Simulation summary

Compound & Method & Remark & Bond dissociation enthalpy at 298 K [kJ/mol] & ΔG (298 K, 1 bar) [kJ/mol] & ΔG (500 K, 1 bar) [kJ/mol] & ΔG (700 K, 1 bar) [kJ/mol] \\
\hline
the gas-phase reaction Mn(CO)5 → Mn(CO)4 + CO & ωB97M-V//PBE0-D3(BJ) & this method missed its lab check; a ground state's spin is unsure & 168.4 & 120 & 86 & 53 \\
the gas-phase reaction BiH2(OtBu) → BiH2 + OtBu & ωB97M-V//PBE0-D3(BJ) & not checked against measurements & 225.8 & 177 & 143 & 109 \\